{"compound": "Si vacancy with added H near the interface of nitrided SiO2 on 4H-SiC(11-20)", "system": "interface 1, 2.2 Å inside the 4H-SiC", "method": "HISS", "remark": "one site in one model; a metastable level in HSE06; the passivant doesn't stay bonded at the defect; the defect moves or rebonds away from this site; includes a wider rearrangement of the stack; its depth differs with its charge; the same calculation in HSE06 missed its lab check", "transition level above valence band of 4H-SiC (+2/+1) [eV]": 1.38}